Relaxed structures from a DFT study of these cases:
- an N vacancy with added H near the interface of Si3N4 on the polar faces of Al0.25Ga0.75N
- an N vacancy near the interface of Si3N4 on the polar faces of Al0.25Ga0.75N

They can include metastable forms and reference structures, such as a clean host or a free molecule. Learned potentials proposed many of the starting structures, and made any amorphous part.

A periodic cell (Al20Ga55H22N145Si50, charge -4), relaxed in r2SCAN:
292
Lattice="11.4786 0 0 -0.4415 11.4701 0 -0.3003 -0.2072 23.7841" pbc="T T T"
H 7.481 10.527 0.088
N 0.016 6.609 0.531
N 9.131 4.39 0.711
N 6.922 1.98 0.842
N 3.787 2.704 0.814
N 0.736 3.477 0.823
N 6.048 5.016 0.762
N 4.265 11.069 0.784
N 10.023 1.22 0.877
N 8.27 7.364 0.916
N 5.204 8.034 0.911
N 2.081 8.895 0.86
N 10.504 9.701 0.909
N 1.598 0.415 1.047
N 3.07 5.792 0.955
N 7.442 10.429 1.094
Ga 10.111 7.849 1.324
Al 0.327 1.661 1.41
Ga 8.665 2.487 1.353
Ga 5.626 3.185 1.409
Ga 2.526 4.074 1.437
Ga 10.926 4.821 1.378
Ga 7.807 5.565 1.438
Al 4.733 6.259 1.448
Ga 1.754 7.034 1.372
Ga 6.497 0.271 1.459
Ga 3.327 0.892 1.453
Ga 6.955 8.633 1.526
Ga 3.866 9.323 1.509
Al 0.795 10.184 1.458
Al 9.196 10.972 1.518
N 0.333 1.746 3.336
N 10.942 4.821 3.302
N 10.084 7.82 3.295
N 6.501 0.185 3.414
N 3.477 0.944 3.404
N 8.725 2.519 3.36
N 5.62 3.314 3.371
N 2.549 4.044 3.398
N 7.795 5.541 3.367
N 4.803 6.321 3.372
N 1.717 7.098 3.371
N 6.922 8.598 3.445
N 3.88 9.302 3.436
N 0.841 10.051 3.363
N 9.193 10.896 3.389
Ga 1.661 0.433 3.933
Al 3.023 5.812 3.921
Ga 10.061 1.241 3.99
Ga 6.95 2.002 3.976
Ga 3.869 2.747 4.003
Ga 0.782 3.508 3.985
Ga 9.175 4.287 3.974
Al 6.064 5.045 3.978
Ga -0.053 6.581 3.986
Ga 8.308 7.332 3.98
Al 5.209 8.063 4.035
Al 2.121 8.835 4.014
Ga 10.534 9.612 3.985
Ga 7.413 10.396 4.042
Ga 4.319 11.129 4.059
N 2.994 5.825 5.845
N 1.684 0.438 5.909
N 10.082 1.207 5.939
N 6.961 1.928 5.937
N 3.875 2.733 5.939
N 0.768 3.527 5.937
N 9.252 4.286 5.91
N 6.089 5.021 5.851
N -0.027 6.529 5.929
N 8.336 7.334 5.906
N 5.209 8.111 5.918
N 2.168 8.83 5.909
N 10.536 9.627 5.916
N 7.401 10.407 5.987
N 4.354 11.107 6.004
Ga 8.745 2.487 6.531
Ga 5.652 3.243 6.548
Ga 2.558 4.039 6.539
Al 10.976 4.786 6.535
Ga 7.866 5.54 6.512
Ga 4.77 6.301 6.531
Al 1.716 7.074 6.497
Al 3.899 9.339 6.546
Al 6.533 0.179 6.57
Ga 3.439 0.944 6.581
Ga 0.374 1.718 6.578
Ga 10.107 7.84 6.559
Ga 7.01 8.579 6.617
Ga 0.829 10.121 6.579
Ga 9.202 10.887 6.579
N 10.996 4.772 8.417
N 7.805 5.461 8.394
N 1.751 7.078 8.376
N 3.943 9.307 8.423
N 6.529 0.178 8.457
N 3.418 0.984 8.534
N 0.415 1.683 8.543
N 8.75 2.463 8.461
N 5.609 3.247 8.489
N 2.607 3.993 8.493
N 4.831 6.295 8.476
N 10.15 7.89 8.457
N 0.867 10.182 8.538
N 9.213 10.883 8.521
N 7.015 8.534 8.565
Ga 9.188 4.288 9.033
Ga -0.023 6.594 9.037
Ga 10.078 1.208 9.125
Ga 6.97 1.97 9.096
Al 3.888 2.738 9.114
Ga 0.833 3.507 9.145
Al 6.104 4.998 9.05
Ga 3.033 5.803 9.105
Al 5.249 8.061 9.073
Ga 2.169 8.836 9.125
Ga 7.428 10.353 9.135
Ga 4.304 11.112 9.086
Al 1.717 0.444 9.189
Ga 10.568 9.655 9.214
Ga 8.431 7.182 9.376
N 9.187 4.301 10.935
N 6.066 4.947 10.924
N 0.093 6.605 10.941
N 5.1 8.1 10.931
N 3.882 2.752 11.005
N 2.991 5.828 11.044
N 4.233 11.059 11.024
N 1.697 0.484 11.107
N 10.049 1.294 11.06
N 7.013 1.981 11.057
N 0.812 3.49 11.135
N 2.17 8.811 11.087
N 7.373 10.446 11.062
N 10.633 9.834 11.222
Ga 7.802 5.857 11.398
H 8.549 8.411 11.368
Al 8.76 2.596 11.546
Ga 10.942 4.881 11.484
Ga 4.81 6.271 11.549
Ga 10.132 7.914 11.496
Ga 6.446 0.175 11.591
Al 0.33 1.709 11.648
Ga 5.655 3.227 11.616
Ga 6.934 8.498 11.584
Al 3.896 9.287 11.635
Ga 3.467 0.984 11.724
Al 1.716 7.061 11.685
Ga 9.107 10.994 11.729
Ga 2.598 4.059 11.771
Ga 0.956 10.139 11.863
H 0.2 1.553 13.228
H 3.745 1.152 13.303
N 8.876 2.982 13.346
N 6.07 0.009 13.424
N 10.789 5.221 13.415
N 8.096 5.863 13.381
N 5.034 6.137 13.453
N 10.029 7.855 13.455
N 6.961 8.38 13.537
N 2.976 4.298 13.644
N 1.421 7.144 13.558
N 4.07 8.694 13.585
N 5.584 3.15 13.716
N 8.996 0.01 13.772
H -0.024 4.555 13.829
Si 9.118 4.619 13.842
N 1.652 9.83 13.784
H 6.567 3.388 13.896
Si 8.414 7.485 13.957
H 4.262 9.632 13.975
Si -0.21 6.858 14.08
Si 5.503 7.64 14.069
H 0.474 2.706 14.24
Si 4.584 4.677 14.184
Si 2.406 8.335 14.32
H 9.317 10.991 14.298
Si 5.602 1.353 14.437
Si 8.816 1.739 14.5
Si 6.946 11.174 14.468
N 0.581 3.421 14.974
Si 0.947 10.611 15.045
N 7.258 1.391 15.124
Si 2.201 3.925 15.107
N 1.567 0.819 15.283
N 10.711 10.64 15.378
N 9.197 4.365 15.527
N 10.117 1.871 15.632
N 3.405 2.765 15.688
N 8.48 7.875 15.696
N 4.665 0.484 15.77
N -0.364 6.804 15.843
N 5.688 7.664 15.783
N 6.59 10.2 15.802
N 4.749 4.865 15.911
Si -0.092 0.816 15.972
Si 10.611 3.49 15.958
N 2.81 8.043 16.021
Si 3.033 1.201 16.101
H 9.064 5.165 16.131
N 1.986 5.26 16.255
Si 7.045 8.605 16.287
Si 9.822 7.595 16.726
N 1.282 10.038 16.697
Si 4.608 3.37 16.791
Si 4.376 7.955 16.77
Si 5.274 10.889 16.79
H 6.489 2.071 16.913
Si 3.493 5.41 17.037
Si 0.518 5.768 16.981
Si -0.39 10.219 17.034
N 11.072 4.243 17.403
Si 2.492 9.188 17.433
N 4.227 9.604 17.378
N -0.175 0.34 17.648
N 5.763 2.405 17.551
N 2.572 1.389 17.733
H 6.833 6.048 17.665
N 10.313 8.941 17.738
N 9.414 6.452 17.928
N 6.817 0.141 18.045
N 3.596 4.025 18.028
N 4.084 6.71 17.956
N 7.072 8.79 18.006
H 1.981 0.679 18.14
H 8.655 2.224 18.221
N 0.618 6.759 18.426
Si 7.941 6.01 18.632
N 9.562 2.247 18.674
Si 2.792 2.746 18.745
Si 7.37 10.394 18.748
Si 10.051 3.895 18.832
Si 5.865 1.32 19.028
Si 10.37 0.784 19.052
N 8.374 4.466 19.207
Si 10.582 6.515 19.221
N 2.108 8.865 19.171
N 8.991 10.727 19.247
Si 10.113 9.349 19.453
Si 6.525 8.144 19.57
Si 4.293 6.285 19.678
N 5.03 -0.133 19.849
N 4.034 2.198 19.813
N 1.533 3.122 19.814
Si 1.611 7.289 19.779
N 10.966 4.95 19.883
N 5.441 4.905 20.031
N 2.589 5.904 20.133
N 7.507 6.865 20.08
N 9.901 7.805 20.147
N 4.914 7.924 20.124
N 6.475 2.486 20.247
N 6.687 9.747 20.205
N 2.222 0.334 20.297
Si 7.151 4.059 20.314
N -0.041 9.959 20.409
Si 1.701 10.092 20.411
N 11.113 1.111 20.492
Si 1.181 4.671 20.468
Si 3.828 0.697 20.641
Si 4.95 3.352 20.604
Si 1.159 1.63 20.749
Si 4.78 9.702 20.678
H -0.378 10.888 20.755
Si 8.707 7.344 21.316
N 0.689 7.353 21.397
H 0.133 8.208 21.369
N 3.102 9.85 21.538
Si 7.238 10.016 21.851
N 7.338 4.334 22.055
N 8.367 0.115 22.241
N 4.477 3.617 22.236
N 0.772 4.781 22.174
N 9.55 5.988 22.189
N 8.156 8.641 22.228
H 7.591 0.776 22.337
N 4.087 0.927 22.322
N 1.661 2.255 22.324
N 5.489 10.058 22.293
H 5.418 6.12 22.397
N 10.093 2.976 22.45
Si -0.172 6.192 22.483
Si 9.999 0.869 22.724
Si 8.971 4.324 22.704
Si 5.739 4.732 22.788
Si 4.022 10.792 22.813
Si 3.369 2.381 22.872
Si 0.308 3.254 22.853
H 1.851 8.689 23.621
H 7.925 7.344 23.687
H 4.934 7.904 23.676
H 10.149 9.59 23.67

A periodic cell (Al20Ga55H22N145Si50, charge -3, net moment 1 μB), relaxed in r2SCAN:
292
Lattice="11.4786 0 0 -0.4415 11.4701 0 -0.3003 -0.2072 23.7841" pbc="T T T"
H 7.468 10.523 0.094
N 0.005 6.608 0.538
N 9.123 4.39 0.717
N 6.911 1.981 0.848
N 3.777 2.703 0.814
N 0.725 3.476 0.828
N 6.036 5.017 0.764
N 4.254 11.068 0.782
N 10.012 1.218 0.885
N 8.257 7.364 0.921
N 5.188 8.034 0.915
N 2.063 8.893 0.872
N 10.489 9.698 0.916
N 3.052 5.793 0.971
N 1.584 0.412 1.066
N 7.43 10.428 1.1
Ga 10.097 7.847 1.327
Al 0.314 1.661 1.413
Ga 8.654 2.487 1.351
Ga 5.613 3.186 1.406
Ga 2.513 4.071 1.438
Ga 10.917 4.823 1.384
Ga 7.794 5.564 1.439
Al 4.718 6.259 1.448
Ga 1.735 7.033 1.384
Ga 6.484 0.271 1.456
Ga 3.316 0.891 1.45
Ga 6.94 8.632 1.527
Ga 3.849 9.324 1.507
Al 0.776 10.18 1.469
Al 9.185 10.97 1.523
N 0.316 1.749 3.343
N 10.928 4.827 3.315
N 10.062 7.819 3.305
N 6.483 0.186 3.414
N 3.459 0.944 3.406
N 8.71 2.519 3.365
N 5.601 3.314 3.371
N 2.532 4.043 3.403
N 7.777 5.541 3.373
N 4.782 6.321 3.374
N 1.69 7.097 3.389
N 3.855 9.304 3.437
N 0.814 10.049 3.38
N 9.182 10.891 3.4
N 6.902 8.598 3.451
Ga 1.643 0.432 3.927
Al 3 5.812 3.919
Ga 10.046 1.24 3.986
Ga 6.932 2.003 3.967
Ga 3.851 2.745 3.999
Ga 0.766 3.51 3.985
Ga 9.16 4.286 3.971
Al 6.042 5.045 3.971
Ga -0.082 6.589 4.006
Ga 8.288 7.333 3.98
Al 5.183 8.064 4.025
Al 2.099 8.835 4.02
Ga 10.512 9.6 4.005
Ga 7.396 10.401 4.033
Ga 4.301 11.129 4.055
N 6.059 5.021 5.849
N 1.662 0.435 5.913
N 10.067 1.204 5.941
N 6.941 1.932 5.934
N 3.853 2.732 5.94
N 0.747 3.533 5.942
N 9.233 4.286 5.914
N 2.962 5.829 5.851
N 8.301 7.334 5.916
N 5.172 8.112 5.91
N 2.141 8.832 5.919
N -0.072 6.549 5.967
N 10.506 9.603 5.954
N 7.382 10.416 5.981
N 4.333 11.108 6.005
Ga 8.727 2.483 6.517
Ga 5.63 3.241 6.538
Ga 2.539 4.039 6.534
Al 10.956 4.791 6.538
Ga 7.836 5.531 6.488
Ga 4.742 6.303 6.52
Al 1.685 7.078 6.504
Al 3.871 9.344 6.54
Al 6.512 0.185 6.559
Ga 3.419 0.944 6.575
Ga 0.358 1.721 6.572
Ga 10.045 7.834 6.62
Ga 6.965 8.593 6.576
Ga 0.805 10.121 6.58
Ga 9.183 10.889 6.575
N 10.983 4.78 8.425
N 7.778 5.448 8.377
N 1.703 7.084 8.389
N 3.912 9.312 8.423
N 6.514 0.186 8.451
N 3.402 0.983 8.534
N 0.405 1.687 8.543
N 8.738 2.462 8.453
N 5.593 3.246 8.486
N 2.595 3.996 8.492
N 4.805 6.298 8.473
N 6.957 8.562 8.52
N 0.832 10.173 8.549
N 9.2 10.887 8.524
N 10.021 7.866 8.576
Ga 9.182 4.278 9.004
Al 6.076 4.991 9.036
Ga 10.072 1.213 9.117
Ga 6.959 1.976 9.086
Al 3.875 2.739 9.109
Ga 0.826 3.509 9.14
Ga 3.006 5.806 9.098
Ga -0.067 6.597 9.055
Al 5.212 8.069 9.052
Ga 2.146 8.841 9.126
Ga 7.414 10.372 9.107
Ga 4.292 11.118 9.08
Al 1.704 0.443 9.185
Ga 10.541 9.665 9.233
Ga 8.238 7.179 9.312
N 9.223 4.28 10.913
N 6.106 4.971 10.917
N 5.161 8.1 10.923
N 7.025 1.992 11.049
N 3.899 2.766 11.002
N 2.99 5.84 11.039
N 0.049 6.646 10.965
N 7.406 10.476 11.048
N 4.251 11.06 11.019
N 1.712 0.494 11.104
N 10.068 1.302 11.053
N 0.827 3.504 11.134
N 2.189 8.812 11.086
N 10.655 9.854 11.244
H 8.675 8.352 11.287
Ga 7.904 5.753 11.356
Al 8.776 2.586 11.543
Ga 10.965 4.882 11.499
Ga 4.82 6.273 11.54
Ga 6.984 8.605 11.529
Ga 6.455 0.193 11.589
Al 0.347 1.721 11.647
Ga 5.671 3.243 11.617
Ga 10.222 7.983 11.643
Al 3.924 9.282 11.624
Ga 3.486 0.993 11.721
Al 1.716 7.07 11.687
Ga 2.613 4.065 11.776
Ga 9.133 11.028 11.751
Ga 0.999 10.16 11.871
H 0.214 1.549 13.224
H 3.755 1.152 13.296
N 8.904 2.981 13.337
N 8.141 5.854 13.338
N 6.096 0.017 13.421
N 10.82 5.216 13.424
N 5.053 6.129 13.436
N 7.01 8.329 13.443
N 10.073 7.864 13.535
N 2.988 4.302 13.644
N 1.443 7.145 13.558
N 4.101 8.696 13.561
N 5.601 3.154 13.708
N 9.022 0.012 13.768
H 0.003 4.544 13.839
Si 9.149 4.611 13.846
N 1.676 9.834 13.776
H 6.582 3.394 13.895
Si 8.445 7.463 13.962
Si 5.533 7.635 14.033
H 4.295 9.631 13.958
Si -0.167 6.842 14.122
Si 4.597 4.677 14.183
H 0.493 2.699 14.251
Si 2.435 8.338 14.313
H 9.342 10.996 14.305
Si 5.621 1.358 14.44
Si 8.841 1.747 14.502
Si 6.97 11.192 14.471
N 0.598 3.419 14.979
Si 0.966 10.607 15.044
N 7.282 1.401 15.12
Si 2.219 3.924 15.112
N 1.587 0.814 15.279
N 10.729 10.638 15.372
N 9.213 4.362 15.527
N 10.139 1.868 15.631
N 3.428 2.764 15.681
N 5.713 7.677 15.746
N 8.484 7.851 15.694
N 4.686 0.484 15.762
N 6.618 10.196 15.786
N 4.766 4.867 15.905
N -0.343 6.785 15.864
Si -0.071 0.811 15.975
Si 10.63 3.485 15.969
N 2.835 8.039 16.004
Si 3.053 1.202 16.099
H 9.068 5.151 16.142
N 2.002 5.258 16.259
Si 7.064 8.602 16.293
Si 9.833 7.582 16.732
Si 4.4 7.952 16.749
N 1.297 10.023 16.689
Si 4.627 3.371 16.79
Si 5.294 10.885 16.785
H 6.512 2.075 16.919
Si 3.511 5.411 17.036
Si 0.537 5.753 17.004
Si -0.376 10.21 17.03
N 11.088 4.234 17.414
Si 2.513 9.18 17.431
N 4.248 9.599 17.361
N 5.781 2.407 17.549
N -0.159 0.332 17.647
N 2.585 1.392 17.727
H 6.846 6.04 17.665
N 10.319 8.935 17.732
N 9.423 6.442 17.933
N 4.11 6.713 17.945
N 6.826 0.137 18.039
N 3.612 4.025 18.024
N 7.08 8.788 18.005
H 1.999 0.68 18.137
H 8.65 2.22 18.247
N 0.628 6.754 18.437
Si 7.949 6.003 18.638
N 9.573 2.242 18.665
Si 2.806 2.746 18.744
Si 7.379 10.394 18.75
Si 10.059 3.888 18.843
Si 5.869 1.319 19.029
Si 10.38 0.78 19.051
N 8.384 4.461 19.216
Si 10.59 6.51 19.231
N 2.122 8.862 19.166
N 9.001 10.724 19.242
Si 10.121 9.345 19.451
Si 6.533 8.143 19.573
Si 4.306 6.285 19.676
N 5.037 -0.138 19.845
N 4.052 2.192 19.803
N 1.55 3.122 19.817
Si 1.623 7.288 19.786
N 10.976 4.945 19.89
N 5.45 4.902 20.031
N 2.603 5.904 20.131
N 7.513 6.863 20.08
N 9.907 7.803 20.148
N 4.922 7.924 20.122
N 6.697 9.746 20.205
N 2.23 0.334 20.29
N 6.485 2.481 20.25
Si 7.157 4.056 20.32
N -0.03 9.956 20.401
Si 1.71 10.092 20.405
N 11.119 1.111 20.491
Si 1.192 4.669 20.474
Si 3.836 0.693 20.638
Si 4.958 3.348 20.605
Si 1.166 1.628 20.748
Si 4.786 9.7 20.679
H -0.369 10.883 20.751
Si 8.712 7.343 21.32
N 0.696 7.35 21.401
H 0.14 8.206 21.372
N 3.108 9.849 21.533
Si 7.244 10.017 21.853
N 7.335 4.336 22.061
N 8.371 0.116 22.24
N 4.475 3.616 22.234
N 0.776 4.778 22.18
N 9.552 5.986 22.191
N 8.16 8.64 22.232
H 7.594 0.779 22.323
N 4.088 0.927 22.32
N 1.659 2.25 22.327
N 5.493 10.058 22.293
H 5.412 6.122 22.397
N 10.086 2.975 22.454
Si -0.171 6.189 22.486
Si 9.996 0.88 22.726
Si 8.967 4.325 22.709
Si 5.734 4.735 22.788
Si 4.023 10.791 22.81
Si 3.367 2.379 22.87
Si 0.304 3.25 22.855
H 1.825 8.685 23.633
H 7.913 7.345 23.691
H 4.92 7.903 23.679
H 10.135 9.583 23.677

A periodic cell (Al20Ga55H22N145Si50, charge -2), relaxed in r2SCAN:
292
Lattice="11.4786 0 0 -0.4415 11.4701 0 -0.3003 -0.2072 23.7841" pbc="T T T"
H 7.295 10.295 0.008
N 10.203 1.189 0.465
N 0.047 6.623 0.529
N 9.175 4.399 0.668
N 6.995 1.963 0.764
N 3.834 2.705 0.828
N 0.754 3.513 0.827
N 6.096 5.015 0.762
N 2.138 8.888 0.828
N 10.572 9.671 0.81
N 4.309 11.068 0.772
N 1.644 0.405 0.921
N 3.112 5.795 0.918
N 8.311 7.361 0.907
N 5.253 8.031 0.899
N 7.478 10.409 0.993
Ga 8.744 2.485 1.242
Al 0.414 1.666 1.347
Ga 10.148 7.848 1.331
Al 9.257 10.955 1.314
Ga 6.548 0.261 1.425
Ga 3.363 0.882 1.437
Ga 5.696 3.172 1.393
Ga 10.955 4.862 1.392
Ga 7.842 5.563 1.443
Al 4.769 6.26 1.448
Ga 1.802 7.037 1.367
Al 0.851 10.177 1.405
Ga 2.586 4.092 1.453
Ga 6.996 8.62 1.542
Ga 3.913 9.317 1.497
N 8.801 2.494 3.237
N 9.235 10.92 3.223
N 0.371 1.737 3.258
N 5.674 3.3 3.342
N 10.977 4.828 3.294
N 10.118 7.827 3.279
N 0.879 10.061 3.308
N 6.544 0.183 3.366
N 3.502 0.937 3.375
N 2.588 4.045 3.392
N 7.836 5.53 3.355
N 4.836 6.317 3.361
N 1.753 7.098 3.353
N 6.963 8.594 3.44
N 3.917 9.301 3.418
Ga 1.695 0.428 3.93
Ga 10.11 1.222 3.944
Ga 7.01 1.992 3.937
Ga 9.215 4.267 3.946
Al 3.056 5.816 3.932
Ga 10.563 9.635 3.931
Ga 3.913 2.739 3.988
Ga 0.816 3.501 3.966
Al 6.098 5.039 3.969
Ga -0.016 6.591 3.986
Ga 8.347 7.326 3.983
Al 5.242 8.062 4.033
Al 2.154 8.84 3.997
Ga 7.469 10.405 3.994
Ga 4.358 11.127 4.039
N 6.114 5.018 5.837
N 3.018 5.827 5.843
N 1.708 0.44 5.888
N 10.111 1.202 5.886
N 7.003 1.928 5.893
N 3.906 2.731 5.919
N 0.793 3.52 5.91
N 9.276 4.27 5.876
N -0.002 6.529 5.917
N 8.363 7.328 5.898
N 5.234 8.112 5.909
N 2.189 8.834 5.889
N 10.556 9.637 5.865
N 7.439 10.411 5.94
N 4.385 11.109 5.98
Al 6.568 0.18 6.546
Ga 8.777 2.478 6.519
Ga 5.685 3.238 6.535
Ga 2.584 4.036 6.531
Al 10.999 4.782 6.52
Ga 7.892 5.53 6.501
Ga 4.797 6.301 6.53
Al 1.74 7.078 6.498
Ga 10.134 7.848 6.542
Al 3.922 9.341 6.537
Ga 3.468 0.945 6.571
Ga 0.397 1.716 6.568
Ga 7.035 8.583 6.602
Ga 0.847 10.121 6.565
Ga 9.229 10.888 6.563
N 6.551 0.181 8.436
N 8.77 2.461 8.446
N 11.009 4.773 8.403
N 7.824 5.456 8.382
N 1.766 7.084 8.375
N 10.166 7.896 8.44
N 3.956 9.31 8.416
N 3.435 0.986 8.522
N 0.429 1.684 8.529
N 5.63 3.243 8.476
N 2.623 3.993 8.483
N 4.846 6.295 8.472
N 7.027 8.54 8.55
N 0.879 10.187 8.524
N 9.23 10.888 8.503
Ga 9.204 4.285 9.032
Al 6.119 4.998 9.044
Ga -0.012 6.597 9.031
Ga 10.094 1.208 9.124
Ga 6.99 1.97 9.094
Al 3.905 2.741 9.107
Ga 0.845 3.509 9.139
Ga 3.045 5.805 9.104
Al 5.262 8.062 9.069
Ga 2.179 8.844 9.127
Ga 7.446 10.355 9.126
Ga 4.324 11.115 9.074
Al 1.733 0.447 9.182
Ga 10.581 9.658 9.206
Ga 8.439 7.187 9.352
N 9.189 4.301 10.94
N 6.068 4.952 10.921
N 0.087 6.614 10.94
N 5.107 8.098 10.934
N 3.891 2.759 11.005
N 2.988 5.831 11.047
N 4.244 11.062 11.015
N 1.71 0.491 11.109
N 10.058 1.296 11.061
N 7.024 1.983 11.061
N 0.813 3.492 11.13
N 2.168 8.823 11.098
N 7.384 10.443 11.057
N 10.636 9.841 11.218
Ga 7.802 5.859 11.386
H 8.544 8.394 11.411
Ga 10.945 4.886 11.485
Ga 10.135 7.929 11.496
Ga 6.456 0.174 11.587
Al 8.771 2.594 11.565
Ga 5.664 3.234 11.621
Ga 4.807 6.266 11.555
Ga 6.931 8.505 11.595
Al 3.9 9.29 11.631
Ga 3.485 0.989 11.707
Al 0.339 1.713 11.653
Al 1.712 7.068 11.689
Ga 9.114 10.998 11.726
Ga 2.594 4.061 11.77
Ga 0.952 10.153 11.874
H 0.216 1.54 13.237
H 3.815 1.171 13.313
N 6.055 -0.01 13.419
N 8.898 2.97 13.375
N 10.781 5.229 13.42
N 8.087 5.864 13.371
N 5 6.125 13.471
N 10.014 7.868 13.462
N 6.931 8.371 13.549
N 1.404 7.161 13.565
N 4.036 8.705 13.595
N 5.553 3.153 13.727
N 2.94 4.279 13.658
N 8.981 0.021 13.808
H -0.037 4.56 13.835
Si 9.11 4.623 13.841
N 1.577 9.854 13.843
H 6.529 3.389 13.94
Si 8.396 7.484 13.948
H 4.249 9.642 13.978
Si -0.226 6.868 14.081
Si 5.469 7.633 14.072
Si 4.545 4.665 14.203
H 0.411 2.681 14.266
Si 2.37 8.361 14.332
H 9.284 10.996 14.343
Si 5.538 1.337 14.406
Si 8.783 1.741 14.546
Si 6.92 11.183 14.475
N 0.523 3.406 14.991
N 7.204 1.393 15.129
Si 2.149 3.905 15.109
Si 0.871 10.626 15.114
N 1.491 0.83 15.383
N 9.167 4.387 15.53
N 10.644 10.672 15.538
N 3.339 2.743 15.716
N 8.463 7.88 15.695
N 4.618 0.46 15.775
N 10.045 1.869 15.761
N 5.661 7.648 15.793
N 6.557 10.192 15.802
N 4.69 4.838 15.948
N -0.391 6.812 15.855
Si 10.561 3.499 15.975
N 2.78 8.058 16.037
Si -0.143 0.841 16.122
Si 2.995 1.182 16.145
H 9.023 5.186 16.131
N 1.932 5.252 16.252
Si 7.019 8.596 16.268
Si 9.795 7.603 16.727
Si 4.519 3.346 16.831
Si 4.347 7.939 16.773
N 1.263 10.056 16.767
Si 5.24 10.872 16.774
H 6.386 2.051 16.898
Si 0.476 5.765 16.983
Si 3.427 5.395 17.052
Si -0.391 10.227 17.152
N 11.022 4.225 17.437
N 4.223 9.588 17.411
Si 2.483 9.181 17.451
N 5.679 2.365 17.574
H 6.788 6.061 17.684
N 2.579 1.351 17.8
N 10.291 8.931 17.792
N -0.178 0.344 17.859
N 9.381 6.456 17.931
N 6.846 0.13 18.034
N 4.029 6.699 17.965
N 7.077 8.772 17.999
N 3.482 4.006 18.06
H 2.007 0.621 18.195
N 0.591 6.747 18.436
H 8.74 2.138 18.463
Si 7.913 6.006 18.63
Si 7.36 10.361 18.724
Si 2.653 2.737 18.791
Si 10.036 3.894 18.881
Si 5.914 1.283 18.999
N 9.609 2.214 18.988
N 8.33 4.439 19.176
Si 10.55 6.517 19.209
N 2.087 8.85 19.194
Si 10.338 0.696 19.274
N 8.964 10.676 19.366
Si 10.1 9.301 19.491
Si 6.489 8.13 19.558
Si 4.255 6.281 19.674
N 4.969 -0.049 19.81
N 1.268 3.028 19.811
Si 1.588 7.267 19.787
N 10.905 4.978 19.916
N 3.774 2.317 20.002
N 5.408 4.911 20.022
N 2.544 5.859 20.132
N 7.486 6.867 20.093
N 4.884 7.927 20.124
N 6.379 2.488 20.221
N 9.892 7.774 20.167
N 6.626 9.758 20.165
Si 7.093 4.057 20.282
N 2.129 0.317 20.368
Si 1.704 10.062 20.437
Si 1.098 4.653 20.456
N -0.043 9.891 20.459
Si 4.877 3.377 20.609
Si 4.772 9.743 20.649
Si 3.761 0.748 20.65
Si 1.114 1.599 20.9
N 10.974 0.939 20.992
H -0.402 10.709 20.967
Si 8.684 7.375 21.313
N 0.693 7.369 21.414
H 0.149 8.232 21.373
N 3.13 9.877 21.528
Si 7.251 10.096 21.762
N 8.358 0.284 22.014
N 7.343 4.321 22.024
N 0.757 4.826 22.171
N 9.538 6.03 22.21
N 8.197 8.749 22.165
N 4.064 0.938 22.33
N 4.505 3.646 22.27
N 5.524 10.149 22.254
H 7.561 0.819 22.382
Si 9.801 1.253 22.373
N 1.663 2.298 22.384
N 10.103 3.033 22.372
H 5.471 6.136 22.396
Si -0.171 6.242 22.498
Si 8.953 4.402 22.681
Si 5.763 4.745 22.797
Si 4.045 10.824 22.809
Si 3.418 2.41 22.894
Si 0.365 3.347 22.891
H 1.917 8.663 23.591
H 10.219 9.443 23.57
H 7.953 7.309 23.681
H 4.981 7.884 23.662
